Task: estimate the MACE-MPA-0 (machine-learned potential) result for Mo$_{2}$RuN$_{3}$ (Cmc2$_{1}$, orthorhombic).
Answer: atomic volume 9.8 Å3/atom

Q: What does PBEsol give for In$_{3}$P$_{2}$As (Cm, monoclinic)?
A: The atomic volume is 26.3 Å3/atom.

Q: What does PBEsol give for Na2CO3 (C2/m) (+0.75% biaxial strain in the (001) plane) (remark: doubtful)?
A: The hole effective mass (harmonic mean over directions) is 3.008 m₀.

Q: What does LDA give for FePt$_{2}$Co (P4/mmm, tetragonal) (remark: doubtful: it includes the strain energy of another functional's geometry)?
A: The ΔE$_{f}$ is -0.13 eV atom⁻¹.

Task: estimate the PBEsol result for Ir2PtNiAl4 (Pm) (on the lattice of Ir2PtNiSi4).
Answer: density of states within about 0.2 eV of the Fermi energy 0.430 states/eV per atom

Task: estimate the PBEsol result for GaAlO$_{3}$ (R$\bar{3}$, rhombohedral) (on the lattice of GaFeO3).
Answer: average nearest-neighbour interatomic distance 1.939 angstrom and average Al-site bond length (6 nearest neighbors) 1.968 angstrom

Q: What does LDA give for Sc$_{2}$GaAlO$_{6}$ (P$\bar{6}$m2, hexagonal) (-3% biaxial strain in the (0001) plane) (remark: doubtful)?
A: The strain-induced change in total energy is 23.57 meV per atom.

Q: What does rigid-ion Morse (force field) give for BaAl$_{2}$ZrO$_{6}$ (R32, rhombohedral) (remark: without LO-TO splitting)?
A: The highest Γ-point phonon frequency is 866 cm^-1.

Q: What does PBEsol give for RbAuSe (Cmcm, orthorhombic)?
A: The static dielectric constant is 8.8.

Task: estimate the r2SCAN+rVV10 result for Sn2ZrSiGe4 (Pm).
Answer: computed energy band gap 0.00 eV

Task: estimate the PET-MAD-S 1.6 (machine-learned potential) result for Y2PCl2F (Pmmm).
Answer: bulk elastic modulus 63 GPa

Q: What does PBEsol give for rutile-type nickel fluoride (+1.6% uniaxial strain along [110])?
A: The computed energy band gap is 1.04 eV.
In experiments on unstrained NiF2 (P42/mnm), the band gap is 9.0 eV.

Q: What does PBE give for Hf$_{2}$ZrCN$_{2}$ (C2, monoclinic) (+2.4% biaxial strain in the (001) plane, other dimensions held) (remark: doubtful)?
A: The strain-induced change in total energy is 24.67 meV per atom.

Q: What does rev-vdW-DF2 give for AlPbTe (R$\bar{3}$m, rhombohedral) (on the lattice of GaPbTe)?
A: The density of states within about 0.2 eV of the Fermi energy is 0.549 states/eV per atom.

Task: estimate the PBEsol result for BiMn2SbO6 (R3) (+2.25% biaxial strain in the (0001) plane, other dimensions held) (remark: doubtful).
Answer: strain-induced change in total energy 10.88 meV per atom

Task: estimate the PBE result for HfTiSi$_{2}$ (P2$_{1}$/m, monoclinic).
Answer: density of states within about 0.2 eV of the Fermi energy 0.277 states/eV per atom

Q: What does r2SCAN give for KLi$_{6}$VO$_{6}$ (R$\bar{3}$m, rhombohedral)?
A: The maximum spin magnetic moment on a single atom is 0.000 μ_B.

Q: What does rev-vdW-DF2 give for TaMoS2Te2 (P-6m2) (+0.8% uniaxial strain along [0001])?
A: The average strain perpendicular to the loading direction is -0.052 %.

Task: estimate the LDA result for Hf$_{2}$ZrTi$_{2}$N$_{5}$ (Imm2, orthorhombic) (+1.6% biaxial strain in the (100) plane).
Answer: atomic volume 10.8 Å3/atom

Task: estimate the r2SCAN result for Rb4CrPtF12 (R-3m).
Answer: maximum spin magnetic moment on a single atom 1.678 μ_B

Task: estimate the PBE+D3 result for LaCeBr$_{6}$ (P$\bar{6}$, hexagonal) (+1.5% uniaxial strain along [0001]).
Answer: maximum spin magnetic moment on a single atom 0.958 μ_B

Q: What does PBEsol give for CoNiGeSi (Pm)?
A: The shortest Ge–neighbor distance in the first coordination shell is 2.287 angstrom and the longest Ge bond length in the first coordination shell is 2.629 angstrom.

Q: What does r2SCAN give for ZrGe2SiS8 (C2/m)?
A: The density of states within about 0.4 eV of the Fermi energy is 0.097 states/eV per atom.

Task: estimate the PET-MAD-S 1.6 (machine-learned potential) result for W$_{3}$MoO$_{12}$ (P4mm, tetragonal) (+1.5% biaxial strain in the (001) plane).
Answer: strain-induced change in total energy 7.293 meV per atom and avg. in-plane stress (+ = tension) 5.587 GPa